DFT results

GdCmZr2O7 (Imma) by r2SCAN meta-GGA -> net moment 0.00 μB per formula unit
Ra2PtCmO6 (Fm-3m) by r2SCAN meta-GGA -> net moment 6 μB per formula unit, magnetisation 0.45 T, spin polarisation at Fermi level 100 %
LaCm3O4Br4 (Amm2) by r2SCAN+rVV10 -> net moment 0.00 μB per formula unit
Fr2LiCmI6 (Fm-3m) by r2SCAN+rVV10 -> net moment 0.00 μB per formula unit
GaCm3Br3 (Pm-3m) by r2SCAN+rVV10 -> net moment 0.00 μB per formula unit
LiCmCu2P2 (P-3m1) by r2SCAN meta-GGA -> net moment 7 μB per formula unit, magnetisation 0.89 T, spin polarisation at Fermi level 89 %
Cm2TeS2 (P-3m1) by r2SCAN+rVV10 -> net moment 0.00 μB per formula unit
Ca2CmTaO6 (Pc) by r2SCAN meta-GGA -> net moment 7 μB per formula unit, magnetisation 0.61 T
Cm2SBr4 (C2/c) by r2SCAN+rVV10 -> net moment 0.00 μB per formula unit
CmB4O8 (C2/c) by r2SCAN meta-GGA -> net moment 6 μB per formula unit, magnetisation 0.62 T, spin polarisation at Fermi level 100 %
CmB3O6 (C2/c) by r2SCAN meta-GGA -> net moment 0.00 μB per formula unit
Ba2Ag5CmS6 (C2/m) by r2SCAN meta-GGA -> net moment 0.00 μB per formula unit
SrFe4Cm3O12 (Pm) by r2SCAN+U -> net moment 6.97 μB per formula unit, magnetisation 0.34 T, spin polarisation at Fermi level 2 %